Relaxed structures from a DFT study of Sb at the Σ3 (111)[1-10] symmetric tilt grain boundary in bcc Mo

They can include metastable forms and reference structures, such as a clean host or a free molecule. Learned potentials proposed many of the starting structures, and made any amorphous part.

A periodic cell (119 Mo and 1 Sb atoms), relaxed in r2SCAN with the first 20 atoms held:
120
Lattice="8.9117 0 0 4.4559 7.7178 0 0 0 27.8113" pbc="T T T"
Mo 3.343 1.931 0.007
Mo 7.799 1.931 0.007
Mo 5.571 5.79 0.007
Mo 10.027 5.79 0.007
Mo 1.059 0.777 1.217
Mo 5.514 0.777 1.217
Mo 3.287 4.636 1.217
Mo 7.742 4.636 1.217
Mo 5.517 3.34 1.918
Mo 9.973 3.34 1.918
Mo 7.745 7.199 1.918
Mo 12.201 7.199 1.918
Mo 5.622 3.091 25.906
Mo 10.078 3.091 25.906
Mo 7.85 6.95 25.906
Mo 12.306 6.95 25.906
Mo 1.17 0.511 26.603
Mo 5.626 0.511 26.603
Mo 3.398 4.37 26.603
Mo 7.854 4.37 26.603
Mo 3.286 2.058 2.854
Mo 7.742 2.058 2.851
Mo 5.514 5.918 2.852
Mo 9.97 5.918 2.852
Mo 1.063 0.761 3.785
Mo 5.52 0.761 3.784
Mo 3.291 4.622 3.785
Mo 7.747 4.621 3.786
Mo 5.518 3.338 4.667
Mo 9.973 3.338 4.667
Mo 7.746 7.196 4.668
Mo 12.201 7.198 4.668
Mo 3.291 2.048 5.569
Mo 7.747 2.045 5.572
Mo 5.517 5.906 5.571
Mo 9.976 5.905 5.571
Mo 1.068 0.759 6.489
Mo 5.517 0.759 6.49
Mo 3.292 4.612 6.488
Mo 7.748 4.616 6.49
Mo 5.522 3.327 7.396
Mo 9.978 3.327 7.396
Mo 7.75 7.187 7.393
Mo 12.205 7.186 7.402
Mo 3.295 2.039 8.31
Mo 7.751 2.037 8.308
Mo 5.519 5.9 8.307
Mo 9.981 5.899 8.307
Mo 1.068 0.75 9.221
Mo 5.523 0.749 9.223
Mo 3.295 4.606 9.217
Mo 7.752 4.605 9.216
Mo 5.543 3.321 10.093
Mo 9.967 3.322 10.095
Mo 7.756 7.154 10.089
Mo 12.207 7.18 10.108
Mo 3.298 2.029 11.025
Mo 7.754 2.029 11.043
Mo 5.521 5.89 11.029
Mo 9.985 5.889 11.034
Mo 1.061 0.727 11.939
Mo 3.301 4.615 11.926
Mo 5.537 0.729 11.953
Mo 7.763 4.579 11.977
Mo 7.751 7.106 12.645
Mo 5.553 3.337 12.669
Mo 9.972 3.323 12.684
Mo 12.213 7.163 12.687
Sb 3.343 1.93 13.911
Mo 7.797 1.887 13.915
Mo 5.535 5.808 13.912
Mo 10.059 5.805 13.912
Mo 7.845 6.959 15.136
Mo 12.293 6.979 15.134
Mo 5.652 3.127 15.159
Mo 10.013 3.141 15.176
Mo 7.832 4.419 15.846
Mo 1.141 0.539 15.886
Mo 5.629 0.536 15.897
Mo 3.382 4.416 15.867
Mo 3.386 1.825 16.798
Mo 7.841 1.821 16.795
Mo 5.612 5.686 16.781
Mo 10.072 5.686 16.787
Mo 5.628 3.124 17.731
Mo 10.053 3.124 17.734
Mo 7.84 6.956 17.727
Mo 12.301 6.965 17.714
Mo 1.161 0.534 18.602
Mo 5.615 0.534 18.605
Mo 3.388 4.391 18.602
Mo 7.843 4.394 18.608
Mo 3.388 1.819 19.513
Mo 7.844 1.816 19.516
Mo 5.615 5.68 19.515
Mo 10.075 5.68 19.515
Mo 5.617 3.1 20.427
Mo 10.073 3.101 20.428
Mo 7.845 6.96 20.426
Mo 12.302 6.96 20.42
Mo 1.166 0.527 21.333
Mo 5.616 0.527 21.335
Mo 3.391 4.38 21.332
Mo 7.847 4.384 21.333
Mo 5.62 5.664 22.25
Mo 10.078 5.665 22.25
Mo 3.393 1.804 22.254
Mo 7.848 1.804 22.251
Mo 5.622 3.09 23.155
Mo 10.078 3.09 23.155
Mo 7.85 6.947 23.155
Mo 12.306 6.947 23.154
Mo 1.164 0.521 24.038
Mo 5.621 0.522 24.038
Mo 3.393 4.382 24.038
Mo 7.849 4.381 24.037
Mo 3.397 1.796 24.969
Mo 7.852 1.796 24.971
Mo 5.624 5.656 24.971
Mo 10.081 5.656 24.971

A periodic cell (119 Mo and 1 Sb atoms), relaxed in r2SCAN with the first 20 atoms held:
120
Lattice="8.9117 0 0 4.4559 7.7178 0 0 0 27.8113" pbc="T T T"
Mo 3.343 1.931 0.007
Mo 7.799 1.931 0.007
Mo 5.571 5.79 0.007
Mo 10.027 5.79 0.007
Mo 1.059 0.777 1.217
Mo 5.514 0.777 1.217
Mo 3.287 4.636 1.217
Mo 7.742 4.636 1.217
Mo 5.517 3.34 1.918
Mo 9.973 3.34 1.918
Mo 7.745 7.199 1.918
Mo 12.201 7.199 1.918
Mo 5.622 3.091 25.906
Mo 10.078 3.091 25.906
Mo 7.85 6.95 25.906
Mo 12.306 6.95 25.906
Mo 1.17 0.511 26.603
Mo 5.626 0.511 26.603
Mo 3.398 4.37 26.603
Mo 7.854 4.37 26.603
Mo 3.284 2.061 2.845
Mo 7.744 2.06 2.844
Mo 5.513 5.923 2.846
Mo 9.97 5.92 2.849
Mo 1.063 0.766 3.786
Mo 5.519 0.764 3.784
Mo 3.29 4.626 3.784
Mo 7.747 4.626 3.784
Mo 5.516 3.343 4.654
Mo 9.972 3.343 4.664
Mo 7.743 7.203 4.665
Mo 12.202 7.204 4.665
Mo 3.291 2.055 5.571
Mo 7.743 2.056 5.57
Mo 5.517 5.911 5.572
Mo 9.972 5.913 5.572
Mo 1.062 0.766 6.487
Mo 5.518 0.766 6.483
Mo 3.29 4.625 6.481
Mo 7.746 4.625 6.482
Mo 5.519 3.338 7.375
Mo 9.974 3.33 7.397
Mo 7.742 7.201 7.398
Mo 12.208 7.202 7.397
Mo 3.285 2.047 8.303
Mo 7.754 2.047 8.304
Mo 5.519 5.917 8.302
Mo 9.975 5.91 8.312
Mo 5.519 0.749 9.21
Mo 3.28 4.629 9.206
Mo 7.758 4.628 9.208
Mo 1.064 0.76 9.253
Mo 5.522 3.331 9.991
Mo 9.977 3.304 10.097
Mo 7.731 7.198 10.099
Mo 12.225 7.199 10.097
Mo 9.976 5.902 11.006
Mo 3.294 2.045 11.061
Mo 7.75 2.044 11.06
Mo 5.521 5.904 11.065
Mo 5.522 0.67 11.93
Mo 3.236 4.649 11.918
Mo 7.812 4.651 11.926
Mo 1.07 0.747 12.029
Sb 5.523 3.313 12.646
Mo 9.979 3.353 12.689
Mo 7.773 7.171 12.703
Mo 12.184 7.169 12.698
Mo 10.024 5.792 13.903
Mo 3.323 1.908 13.967
Mo 7.826 1.907 13.964
Mo 5.573 5.815 13.984
Mo 10.077 3.09 15.129
Mo 7.826 6.967 15.145
Mo 12.323 6.964 15.139
Mo 5.623 3.096 15.178
Mo 1.16 0.542 15.88
Mo 5.618 0.521 15.856
Mo 3.377 4.398 15.882
Mo 7.858 4.398 15.871
Mo 3.396 1.812 16.794
Mo 7.849 1.811 16.793
Mo 5.621 5.665 16.797
Mo 10.078 5.671 16.775
Mo 5.621 3.099 17.743
Mo 10.075 3.102 17.729
Mo 7.847 6.962 17.726
Mo 12.303 6.963 17.727
Mo 1.167 0.523 18.611
Mo 5.623 0.521 18.607
Mo 3.393 4.38 18.608
Mo 7.853 4.38 18.607
Mo 3.396 1.81 19.511
Mo 7.849 1.81 19.512
Mo 5.623 5.668 19.511
Mo 10.079 5.669 19.51
Mo 5.623 3.093 20.43
Mo 10.079 3.093 20.427
Mo 7.851 6.951 20.427
Mo 12.308 6.951 20.427
Mo 1.168 0.518 21.335
Mo 5.624 0.517 21.335
Mo 3.395 4.377 21.336
Mo 7.852 4.377 21.335
Mo 3.396 1.799 22.253
Mo 7.854 1.798 22.253
Mo 5.625 5.66 22.253
Mo 10.081 5.658 22.251
Mo 5.625 3.085 23.155
Mo 10.081 3.085 23.157
Mo 7.853 6.944 23.155
Mo 12.309 6.944 23.156
Mo 1.167 0.519 24.038
Mo 5.623 0.519 24.039
Mo 3.395 4.379 24.038
Mo 7.851 4.378 24.039
Mo 3.398 1.795 24.973
Mo 7.854 1.795 24.972
Mo 5.626 5.654 24.972
Mo 10.081 5.654 24.972

A periodic cell (119 Mo and 1 Sb atoms), relaxed in r2SCAN with the first 20 atoms held:
120
Lattice="8.9117 0 0 4.4559 7.7178 0 0 0 27.8113" pbc="T T T"
Mo 3.343 1.931 0.007
Mo 7.799 1.931 0.007
Mo 5.571 5.79 0.007
Mo 10.027 5.79 0.007
Mo 1.059 0.777 1.217
Mo 5.514 0.777 1.217
Mo 3.287 4.636 1.217
Mo 7.742 4.636 1.217
Mo 5.517 3.34 1.918
Mo 9.973 3.34 1.918
Mo 7.745 7.199 1.918
Mo 12.201 7.199 1.918
Mo 5.622 3.091 25.906
Mo 10.078 3.091 25.906
Mo 7.85 6.95 25.906
Mo 12.306 6.95 25.906
Mo 1.17 0.511 26.603
Mo 5.626 0.511 26.603
Mo 3.398 4.37 26.603
Mo 7.854 4.37 26.603
Mo 7.741 2.062 2.85
Mo 3.286 2.062 2.85
Mo 5.514 5.921 2.85
Mo 9.97 5.921 2.85
Mo 1.063 0.767 3.784
Mo 5.519 0.767 3.784
Mo 3.291 4.626 3.784
Mo 7.747 4.626 3.785
Mo 5.517 3.346 4.668
Mo 9.972 3.345 4.667
Mo 7.744 7.204 4.666
Mo 12.201 7.204 4.667
Mo 3.288 2.054 5.569
Mo 7.746 2.054 5.568
Mo 5.517 5.915 5.569
Mo 9.973 5.914 5.571
Mo 1.063 0.768 6.487
Mo 5.519 0.767 6.486
Mo 3.29 4.626 6.487
Mo 7.747 4.626 6.487
Mo 5.52 3.339 7.392
Mo 9.975 3.34 7.394
Mo 7.748 7.199 7.395
Mo 12.204 7.2 7.396
Mo 3.294 2.054 8.311
Mo 7.747 2.054 8.312
Mo 5.52 5.912 8.31
Mo 9.976 5.912 8.313
Mo 1.065 0.764 9.212
Mo 5.52 0.764 9.216
Mo 3.292 4.625 9.215
Mo 7.748 4.625 9.215
Mo 5.523 3.333 10.08
Mo 9.98 3.328 10.096
Mo 7.751 7.187 10.095
Mo 12.209 7.187 10.097
Mo 3.297 2.05 11.028
Mo 7.746 2.05 11.026
Mo 5.522 5.907 11.03
Mo 9.979 5.909 11.047
Mo 1.074 0.748 11.945
Mo 5.525 0.739 11.94
Mo 3.287 4.616 11.964
Mo 7.765 4.618 11.955
Mo 5.524 3.335 12.646
Mo 9.978 3.309 12.672
Mo 7.743 7.195 12.692
Mo 12.222 7.199 12.686
Mo 7.826 1.915 13.846
Mo 3.316 1.918 13.857
Mo 5.568 5.823 13.859
Mo 10.028 5.783 13.919
Mo 10.075 3.122 15.116
Mo 7.868 6.944 15.132
Mo 12.279 6.944 15.127
Sb 5.609 3.104 15.177
Mo 1.161 0.535 15.795
Mo 5.62 0.455 15.904
Mo 3.32 4.426 15.89
Mo 7.911 4.419 15.894
Mo 3.393 1.809 16.762
Mo 7.847 1.81 16.758
Mo 5.62 5.67 16.764
Mo 10.075 5.666 16.816
Mo 10.075 3.079 17.723
Mo 7.825 6.969 17.726
Mo 12.324 6.969 17.725
Mo 5.62 3.097 17.831
Mo 1.165 0.525 18.57
Mo 5.622 0.508 18.616
Mo 3.381 4.385 18.613
Mo 7.862 4.385 18.616
Mo 3.387 1.805 19.52
Mo 7.856 1.806 19.52
Mo 5.622 5.675 19.518
Mo 10.077 5.667 19.51
Mo 5.622 3.092 20.447
Mo 10.079 3.086 20.425
Mo 7.843 6.955 20.424
Mo 12.313 6.954 20.424
Mo 1.167 0.517 21.335
Mo 5.623 0.518 21.341
Mo 3.394 4.377 21.34
Mo 7.851 4.377 21.34
Mo 7.85 1.801 22.25
Mo 10.08 5.659 22.249
Mo 3.398 1.801 22.251
Mo 5.624 5.656 22.251
Mo 5.625 3.086 23.168
Mo 10.08 3.084 23.158
Mo 7.852 6.945 23.157
Mo 12.309 6.945 23.157
Mo 1.167 0.519 24.037
Mo 5.623 0.517 24.038
Mo 3.394 4.379 24.039
Mo 7.852 4.379 24.039
Mo 3.396 1.793 24.978
Mo 7.856 1.793 24.977
Mo 5.626 5.656 24.976
Mo 10.081 5.653 24.973

A periodic cell (119 Mo and 1 Sb atoms), relaxed in r2SCAN with the first 20 atoms held:
120
Lattice="8.9117 0 0 4.4559 7.7178 0 0 0 27.8113" pbc="T T T"
Mo 3.343 1.931 0.007
Mo 7.799 1.931 0.007
Mo 5.571 5.79 0.007
Mo 10.027 5.79 0.007
Mo 1.059 0.777 1.217
Mo 5.514 0.777 1.217
Mo 3.287 4.636 1.217
Mo 7.742 4.636 1.217
Mo 5.517 3.34 1.918
Mo 9.973 3.34 1.918
Mo 7.745 7.199 1.918
Mo 12.201 7.199 1.918
Mo 5.622 3.091 25.906
Mo 10.078 3.091 25.906
Mo 7.85 6.95 25.906
Mo 12.306 6.95 25.906
Mo 1.17 0.511 26.603
Mo 5.626 0.511 26.603
Mo 3.398 4.37 26.603
Mo 7.854 4.37 26.603
Mo 3.287 2.062 2.854
Mo 7.741 2.062 2.854
Mo 5.514 5.919 2.854
Mo 9.97 5.921 2.86
Mo 1.062 0.766 3.78
Mo 5.518 0.766 3.785
Mo 3.289 4.626 3.786
Mo 7.746 4.626 3.785
Mo 5.516 3.344 4.674
Mo 9.972 3.338 4.677
Mo 7.739 7.206 4.678
Mo 12.204 7.206 4.678
Mo 3.288 2.053 5.577
Mo 7.744 2.053 5.577
Mo 5.516 5.912 5.577
Mo 9.972 5.911 5.575
Mo 1.061 0.766 6.51
Mo 5.517 0.759 6.493
Mo 3.283 4.627 6.495
Mo 7.751 4.627 6.494
Mo 5.518 3.336 7.401
Mo 9.974 3.341 7.396
Mo 7.749 7.193 7.396
Mo 12.198 7.193 7.396
Mo 3.3 2.055 8.312
Mo 7.736 2.054 8.311
Mo 5.518 5.897 8.315
Mo 9.973 5.91 8.341
Mo 5.519 0.75 9.211
Mo 1.063 0.757 9.201
Mo 3.285 4.621 9.215
Mo 7.752 4.622 9.212
Mo 5.522 3.323 10.102
Mo 9.976 3.313 10.103
Mo 7.734 7.19 10.107
Mo 12.219 7.189 10.106
Mo 3.332 2.062 11.028
Mo 7.706 2.064 11.023
Mo 5.52 5.856 11.041
Mo 9.976 5.897 11.031
Mo 5.525 0.746 11.951
Mo 3.3 4.596 11.957
Mo 7.746 4.595 11.957
Sb 1.069 0.741 12.23
Mo 5.521 3.312 12.716
Mo 9.979 3.419 12.721
Mo 7.844 7.123 12.705
Mo 12.114 7.122 12.712
Mo 3.349 1.935 13.923
Mo 7.789 1.932 13.925
Mo 5.567 5.752 13.936
Mo 10.016 5.804 13.869
Mo 5.613 3.105 15.142
Mo 10.07 3.086 15.159
Mo 7.801 6.984 15.151
Mo 12.332 6.98 15.154
Mo 5.612 0.529 15.845
Mo 1.156 0.54 15.921
Mo 3.382 4.397 15.854
Mo 7.844 4.398 15.85
Mo 10.073 5.678 16.743
Mo 3.395 1.818 16.787
Mo 7.838 1.819 16.786
Mo 5.617 5.665 16.791
Mo 5.615 3.104 17.713
Mo 10.07 3.113 17.725
Mo 7.849 6.96 17.723
Mo 12.294 6.961 17.724
Mo 1.163 0.525 18.596
Mo 5.619 0.519 18.599
Mo 3.384 4.387 18.602
Mo 7.854 4.387 18.601
Mo 3.394 1.814 19.509
Mo 7.845 1.814 19.509
Mo 5.62 5.668 19.509
Mo 10.075 5.671 19.508
Mo 5.62 3.094 20.421
Mo 10.076 3.091 20.425
Mo 7.845 6.956 20.424
Mo 12.307 6.955 20.424
Mo 1.166 0.519 21.333
Mo 5.621 0.52 21.329
Mo 3.393 4.378 21.33
Mo 7.849 4.379 21.33
Mo 3.396 1.801 22.25
Mo 7.849 1.801 22.249
Mo 5.623 5.658 22.25
Mo 10.079 5.66 22.245
Mo 5.624 3.086 23.151
Mo 10.08 3.088 23.153
Mo 7.852 6.945 23.154
Mo 12.307 6.944 23.153
Mo 1.166 0.52 24.035
Mo 5.623 0.519 24.036
Mo 3.393 4.379 24.036
Mo 7.851 4.379 24.035
Mo 3.398 1.796 24.97
Mo 7.853 1.796 24.97
Mo 5.626 5.654 24.97
Mo 10.081 5.655 24.971

A periodic cell (119 Mo and 1 Sb atoms), relaxed in r2SCAN with the first 20 atoms held:
120
Lattice="8.9117 0 0 4.4559 7.7178 0 0 0 27.8113" pbc="T T T"
Mo 3.343 1.931 0.007
Mo 7.799 1.931 0.007
Mo 5.571 5.79 0.007
Mo 10.027 5.79 0.007
Mo 1.059 0.777 1.217
Mo 5.514 0.777 1.217
Mo 3.287 4.636 1.217
Mo 7.742 4.636 1.217
Mo 5.517 3.34 1.918
Mo 9.973 3.34 1.918
Mo 7.745 7.199 1.918
Mo 12.201 7.199 1.918
Mo 5.622 3.091 25.906
Mo 10.078 3.091 25.906
Mo 7.85 6.95 25.906
Mo 12.306 6.95 25.906
Mo 1.17 0.511 26.603
Mo 5.626 0.511 26.603
Mo 3.398 4.37 26.603
Mo 7.854 4.37 26.603
Mo 3.287 2.06 2.853
Mo 7.742 2.06 2.853
Mo 5.514 5.919 2.853
Mo 9.97 5.919 2.851
Mo 1.064 0.764 3.788
Mo 5.519 0.763 3.786
Mo 3.291 4.623 3.787
Mo 7.748 4.623 3.787
Mo 5.517 3.341 4.671
Mo 9.973 3.342 4.669
Mo 7.746 7.199 4.669
Mo 12.199 7.199 4.669
Mo 3.291 2.05 5.572
Mo 7.744 2.05 5.571
Mo 5.517 5.907 5.573
Mo 9.973 5.908 5.576
Mo 1.063 0.761 6.488
Mo 5.519 0.761 6.492
Mo 3.291 4.619 6.492
Mo 7.747 4.619 6.491
Mo 5.52 3.331 7.401
Mo 9.976 3.328 7.397
Mo 7.745 7.193 7.397
Mo 12.207 7.193 7.397
Mo 3.295 2.046 8.313
Mo 7.746 2.046 8.313
Mo 5.52 5.9 8.313
Mo 9.977 5.902 8.313
Mo 5.52 0.746 9.221
Mo 1.065 0.753 9.225
Mo 3.287 4.617 9.223
Mo 7.755 4.617 9.222
Mo 5.524 3.319 10.109
Mo 9.98 3.326 10.099
Mo 7.758 7.174 10.098
Mo 12.201 7.174 10.098
Mo 3.301 2.04 11.035
Mo 7.744 2.04 11.031
Mo 5.523 5.887 11.036
Mo 9.981 5.893 11.08
Mo 1.073 0.736 11.9
Mo 5.527 0.736 11.971
Mo 3.292 4.601 11.977
Mo 7.761 4.6 11.972
Mo 5.526 3.313 12.678
Mo 9.979 3.269 12.668
Mo 7.733 7.185 12.664
Mo 12.239 7.192 12.666
Mo 3.357 1.935 13.901
Mo 7.772 1.941 13.892
Mo 5.57 5.777 13.9
Mo 10.034 5.77 13.958
Mo 5.611 3.113 15.104
Mo 10.07 3.225 15.116
Mo 7.932 6.921 15.104
Mo 12.205 6.921 15.108
Sb 1.157 0.548 15.587
Mo 5.612 0.551 15.868
Mo 3.391 4.402 15.87
Mo 7.834 4.402 15.868
Mo 3.428 1.846 16.794
Mo 7.809 1.844 16.785
Mo 5.616 5.631 16.8
Mo 10.073 5.681 16.795
Mo 5.617 3.112 17.719
Mo 10.073 3.093 17.714
Mo 7.833 6.975 17.719
Mo 12.313 6.975 17.717
Mo 1.164 0.53 18.622
Mo 5.62 0.524 18.608
Mo 3.385 4.394 18.613
Mo 7.854 4.393 18.611
Mo 3.402 1.822 19.509
Mo 7.838 1.822 19.507
Mo 5.62 5.665 19.511
Mo 10.077 5.674 19.483
Mo 5.621 3.099 20.422
Mo 10.077 3.102 20.427
Mo 7.853 6.955 20.426
Mo 12.301 6.956 20.427
Mo 1.167 0.523 21.312
Mo 5.622 0.517 21.328
Mo 3.389 4.385 21.329
Mo 7.856 4.384 21.328
Mo 3.396 1.804 22.245
Mo 7.851 1.803 22.244
Mo 5.623 5.664 22.246
Mo 10.079 5.663 22.247
Mo 5.624 3.089 23.149
Mo 10.08 3.083 23.145
Mo 7.848 6.95 23.145
Mo 12.313 6.951 23.145
Mo 1.167 0.522 24.043
Mo 5.623 0.521 24.037
Mo 3.394 4.381 24.038
Mo 7.852 4.38 24.037
Mo 3.399 1.797 24.968
Mo 7.853 1.797 24.968
Mo 5.626 5.654 24.968
Mo 10.082 5.655 24.963

A periodic cell (119 Mo and 1 Sb atoms), relaxed in r2SCAN with the first 20 atoms held:
120
Lattice="8.9117 0 0 4.4559 7.7178 0 0 0 27.8113" pbc="T T T"
Mo 3.343 1.931 0.007
Mo 7.799 1.931 0.007
Mo 5.571 5.79 0.007
Mo 10.027 5.79 0.007
Mo 1.059 0.777 1.217
Mo 5.514 0.777 1.217
Mo 3.287 4.636 1.217
Mo 7.742 4.636 1.217
Mo 5.517 3.34 1.918
Mo 9.973 3.34 1.918
Mo 7.745 7.199 1.918
Mo 12.201 7.199 1.918
Mo 5.622 3.091 25.906
Mo 10.078 3.091 25.906
Mo 7.85 6.95 25.906
Mo 12.306 6.95 25.906
Mo 1.17 0.511 26.603
Mo 5.626 0.511 26.603
Mo 3.398 4.37 26.603
Mo 7.854 4.37 26.603
Mo 3.286 2.064 2.85
Mo 7.741 2.063 2.854
Mo 5.513 5.922 2.853
Mo 9.97 5.922 2.853
Mo 1.066 0.772 3.791
Mo 5.514 0.772 3.791
Mo 3.29 4.624 3.791
Mo 7.746 4.628 3.787
Mo 5.517 3.347 4.677
Mo 9.97 3.347 4.677
Mo 7.744 7.207 4.675
Mo 12.199 7.207 4.672
Mo 3.288 2.059 5.585
Mo 7.743 2.052 5.578
Mo 5.511 5.921 5.578
Mo 9.977 5.922 5.578
Mo 1.06 0.77 6.489
Mo 5.518 0.771 6.489
Mo 3.289 4.632 6.488
Mo 7.745 4.63 6.501
Mo 5.529 3.351 7.397
Mo 9.962 3.351 7.396
Mo 7.746 7.191 7.401
Mo 12.202 7.202 7.421
Mo 7.746 2.045 8.313
Mo 3.29 2.057 8.297
Mo 5.509 5.922 8.311
Mo 9.984 5.923 8.311
Mo 1.061 0.77 9.232
Mo 5.521 0.769 9.233
Mo 3.291 4.627 9.23
Mo 7.747 4.624 9.231
Mo 5.57 3.364 10.097
Mo 9.93 3.363 10.094
Mo 7.748 7.13 10.101
Mo 12.205 7.193 10.112
Sb 3.295 2.041 11.129
Mo 7.748 2.065 11.063
Mo 5.529 5.907 11.052
Mo 9.967 5.909 11.054
Mo 0.995 0.716 12.007
Mo 5.599 0.714 12.014
Mo 3.296 4.693 11.993
Mo 7.754 4.612 12.082
Mo 5.479 3.317 12.69
Mo 10.021 3.317 12.684
Mo 7.748 7.222 12.696
Mo 12.207 7.188 12.7
Mo 5.562 5.778 13.938
Mo 10.032 5.775 13.945
Mo 3.343 1.923 13.984
Mo 7.801 1.924 13.961
Mo 5.645 3.1 15.124
Mo 10.044 3.099 15.127
Mo 7.845 6.925 15.119
Mo 12.298 6.953 15.132
Mo 1.16 0.519 15.842
Mo 5.615 0.52 15.844
Mo 3.388 4.38 15.837
Mo 7.845 4.381 15.883
Mo 3.392 1.8 16.772
Mo 7.847 1.798 16.79
Mo 5.617 5.66 16.781
Mo 10.077 5.659 16.783
Mo 5.614 3.089 17.708
Mo 10.077 3.088 17.708
Mo 12.301 6.95 17.711
Mo 7.846 6.955 17.71
Mo 1.169 0.513 18.599
Mo 5.617 0.513 18.599
Mo 3.394 4.367 18.598
Mo 7.848 4.373 18.6
Mo 3.393 1.801 19.504
Mo 7.849 1.801 19.501
Mo 5.621 5.658 19.5
Mo 10.077 5.658 19.5
Mo 5.621 3.085 20.422
Mo 10.078 3.085 20.421
Mo 7.849 6.944 20.422
Mo 12.306 6.944 20.42
Mo 1.166 0.51 21.326
Mo 5.623 0.51 21.326
Mo 3.395 4.371 21.326
Mo 7.851 4.37 21.329
Mo 3.395 1.794 22.244
Mo 7.852 1.793 22.246
Mo 5.623 5.652 22.245
Mo 10.08 5.653 22.245
Mo 5.624 3.08 23.148
Mo 10.081 3.081 23.148
Mo 7.853 6.94 23.149
Mo 12.308 6.94 23.148
Mo 1.167 0.516 24.035
Mo 5.622 0.516 24.035
Mo 3.395 4.375 24.034
Mo 7.85 4.375 24.035
Mo 3.398 1.793 24.97
Mo 7.854 1.793 24.968
Mo 5.626 5.652 24.968
Mo 10.083 5.652 24.968

A slab (120 Mo and 1 Sb atoms), relaxed in r2SCAN with the first 20 atoms held:
121
Lattice="8.9117 0 0 4.4559 7.7178 0 0 0 39.11" pbc="T T F"
Mo 5.629 3.098 18.113
Mo 10.085 3.098 18.113
Mo 7.857 6.957 18.113
Mo 12.313 6.957 18.113
Mo 1.177 0.522 18.783
Mo 5.633 0.522 18.783
Mo 3.405 4.381 18.783
Mo 7.861 4.381 18.783
Mo 3.335 1.945 20.019
Mo 7.791 1.945 20.019
Mo 5.563 5.804 20.019
Mo 10.019 5.804 20.019
Mo 1.04 0.786 21.205
Mo 5.496 0.786 21.205
Mo 3.268 4.644 21.205
Mo 7.724 4.644 21.205
Mo 5.498 3.351 21.928
Mo 9.954 3.351 21.928
Mo 7.726 7.21 21.928
Mo 12.182 7.21 21.928
Mo 3.403 1.793 6.501
Mo 7.859 1.793 6.501
Mo 5.631 5.652 6.501
Mo 10.087 5.652 6.501
Mo 5.632 3.084 7.221
Mo 10.088 3.084 7.221
Mo 7.859 6.943 7.221
Mo 12.315 6.943 7.221
Mo 1.176 0.51 7.931
Mo 5.632 0.51 7.931
Mo 3.404 4.369 7.931
Mo 7.86 4.369 7.931
Mo 3.404 1.798 8.952
Mo 7.86 1.798 8.952
Mo 5.632 5.657 8.952
Mo 10.088 5.657 8.952
Mo 5.632 3.084 9.84
Mo 10.088 3.084 9.84
Mo 7.86 6.943 9.84
Mo 12.316 6.943 9.84
Mo 1.176 0.514 10.787
Mo 5.632 0.514 10.787
Mo 3.404 4.373 10.787
Mo 7.86 4.373 10.788
Mo 3.405 1.801 11.69
Mo 7.86 1.801 11.689
Mo 5.633 5.66 11.689
Mo 10.088 5.66 11.69
Mo 5.633 3.085 12.614
Mo 10.089 3.085 12.614
Mo 7.861 6.944 12.614
Mo 12.317 6.944 12.614
Mo 1.177 0.513 13.509
Mo 5.633 0.513 13.509
Mo 3.405 4.372 13.509
Mo 7.861 4.372 13.509
Mo 3.406 1.798 14.419
Mo 7.862 1.798 14.419
Mo 5.634 5.657 14.419
Mo 10.09 5.657 14.419
Mo 5.634 3.087 15.319
Mo 10.09 3.087 15.319
Mo 7.862 6.946 15.319
Mo 12.318 6.946 15.319
Mo 1.175 0.522 16.22
Mo 5.631 0.522 16.22
Mo 3.403 4.381 16.22
Mo 7.859 4.381 16.22
Mo 3.407 1.801 17.152
Mo 7.863 1.801 17.153
Mo 5.635 5.659 17.153
Mo 10.09 5.659 17.152
Mo 3.266 2.072 22.866
Mo 7.722 2.074 22.864
Mo 5.494 5.931 22.864
Mo 9.949 5.931 22.864
Mo 1.041 0.78 23.797
Mo 5.498 0.78 23.797
Mo 3.269 4.641 23.797
Mo 7.725 4.64 23.795
Mo 5.494 3.359 24.683
Mo 9.949 3.359 24.683
Mo 7.721 7.215 24.683
Mo 12.177 7.217 24.683
Mo 3.266 2.07 25.578
Mo 7.722 2.071 25.585
Mo 5.495 5.928 25.585
Mo 9.949 5.928 25.585
Mo 1.035 0.78 26.495
Mo 5.498 0.78 26.495
Mo 3.267 4.646 26.496
Mo 7.723 4.641 26.496
Mo 5.492 3.354 27.41
Mo 9.954 3.354 27.41
Mo 7.723 7.218 27.41
Mo 12.179 7.215 27.415
Mo 3.266 2.07 28.3
Mo 7.722 2.065 28.33
Mo 5.49 5.931 28.33
Mo 9.954 5.931 28.33
Mo 7.722 4.64 29.246
Mo 1.031 0.776 29.26
Mo 5.502 0.776 29.26
Mo 3.266 4.648 29.261
Mo 5.499 3.356 30.142
Mo 9.946 3.356 30.142
Mo 7.722 7.206 30.142
Mo 12.178 7.212 30.193
Mo 3.267 2.065 30.999
Mo 7.723 2.069 31.152
Mo 5.496 5.921 31.152
Mo 9.95 5.921 31.152
Mo 1.045 0.783 31.926
Mo 5.489 0.783 31.926
Mo 3.267 4.631 31.929
Mo 7.722 4.639 31.865
Mo 5.527 3.366 32.624
Mo 9.918 3.367 32.624
Mo 7.723 7.172 32.623
Mo 12.178 7.21 32.649
Sb 3.265 2.067 33.853
